Within RPBE//rev-vdW-DF2, CH3N(a) → CH2N(a) + H(a) on the Si-terminated (111) face of NiSi2 is found to have an activation barrier from the adsorbed reactant of 0.49 eV.
Within optB88-vdW//rev-vdW-DF2, the surface reaction SiCH3* → CH3* + Si* on the Si-terminated Mo3Si(110) surface (remark: the same calculation in rev-vdW-DF2 missed its lab check) is found to have an activation barrier from the adsorbed reactant of 1.10 eV.
the reaction Mo(N(CH3)2)4* → Mo(N(CH3)2)3* + N(CH3)2* on Mo(111) was studied in r²SCAN+rVV10//rev-vdW-DF2 (remark: the same calculation in rev-vdW-DF2 missed its lab check), where its activation barrier from the adsorbed reactant equals 0.02 eV and its energy of the transition state relative to the gas-phase reactant equals -3.98 eV.
Within optB88-vdW//rev-vdW-DF2, the reaction BH2Cl* → BHCl* + H* on Co(0001) (remark: the same calculation in rev-vdW-DF2 missed its lab check) is found to have an activation barrier from the adsorbed reactant of 0.30 eV and an energy of the transition state relative to the gas-phase reactant of -1.56 eV.
Within r²SCAN+rVV10//rev-vdW-DF2, the reaction cyclo[C(O)CCHCHCCHCHCH2]* → CCHCHCCHCHCH2CO* on Rh(211) (remark: the same calculation in rev-vdW-DF2 missed its lab check; the slab's lower magnetic state isn't used) is found to have an activation barrier from the adsorbed reactant of 0.31 eV.
Within RPBE//rev-vdW-DF2, CNC(CH2)NC* dissociation into CH2CNC* and CN* on Ru(0001) is found to have an activation barrier from the adsorbed reactant of 1.06 eV.
direct dissociation of CF* to adsorbed C and adsorbed F over W(110) was studied in optB88-vdW//rev-vdW-DF2 (remark: the same calculation in rev-vdW-DF2 missed its lab check), where its activation barrier from the adsorbed reactant equals 0.69 eV.
SiClF(ads) → SiF(ads) + Cl(ads) on CoSi(100) with mixed Co/Si termination was studied in optB88-vdW//rev-vdW-DF2 (remark: the same calculation in rev-vdW-DF2 missed its lab check; the saddle has no imaginary mode on a rigid slab), where its activation barrier from the adsorbed reactant equals 0.38 eV.
BH2N(C(CH3)(NCH3))(CH3)* → Me-amd* + BH2* on the Ir(111) surface (Me-amd: N,N'-dimethylacetamidinate) was studied in RPBE//rev-vdW-DF2 (remark: a bond is so stretched that an adsorbate may be little more than its pieces; only an estimate, as no saddle converged; further bonds break past the saddle), where its activation barrier from the adsorbed reactant equals 0.46 eV.
the reaction Ru(Me-amd)2(CO)* → Ru(Me-amd)2* + CO* on Al-terminated RuAl(100) (Me-amd: N,N'-dimethylacetamidinate) was studied in optB88-vdW//rev-vdW-DF2 (remark: the same calculation in rev-vdW-DF2 missed its lab check), where its activation barrier from the adsorbed reactant equals 1.72 eV.
the reaction SiI2N(C(CH3)(NCH(CH3)2))(CH(CH3)2)* → SiIN(C(CH3)(NCH(CH3)2))(CH(CH3)2)* + I* on Si-terminated CoSi2(111) was studied in rev-vdW-DF2 (remark: this method missed its lab check), where its activation barrier from the adsorbed reactant equals 0.09 eV.
AlH2Cl(ads) → AlHCl(ads) + H(ads) on NiAl(110) with mixed Al/Ni termination was studied in optB88-vdW//rev-vdW-DF2 (remark: the same calculation in rev-vdW-DF2 missed its lab check), where its activation barrier from the adsorbed reactant equals 0.10 eV and its energy of the transition state relative to the gas-phase reactant equals -1.79 eV.